Computed values

Calculations on a single Mn adatom on hydroxylated monoclinic HfO2(-111), with 2.3 terminal OH and 2.3 bridging OH per nm² (unreacted with the surface) with rev-vdW-DF2 (remark: the same calculation in r2SCAN+rVV10 missed its lab check) yield a −E_ads, relative to the free atom (positive for stable adsorption) of 1.08 eV. With rev-vdW-DF2, we obtain for Pd/Ge(100)-p(2×2) (single adatom, clean surface with buckled dimers) (reacted surface configurations included) (remark: the same calculation in r2SCAN+rVV10 missed its lab check; an atom lies within the surface; it reacts with the surface, and a lower structure may well be missing) a −E_ads, relative to the free atom (positive for stable adsorption) of 4.14 eV.